Simulation summary

r²SCAN predicts that YAuZn4 (P-6m2, no. 187) has an electric field gradient Vzz at Y of 3.72 ×10²¹ V/m² and an EFG asymmetry (Y) of 0.00.